Computed values

1. Fe at the coincidence interface of Cu(111) with bcc Ta(110), one solute atom per 0.78 nm², matched at 14:10 surface cells, rotated by 10.2°, Ta strained by 3.1% and -2.7%: GGA-PBEsol (remark: not checked against measurements; an idealized interface, with no sites tried inside the Ta) impurity segregation energy from substitutional solution in bulk copper, energetically most favourable site (negative if bound) -0.41 eV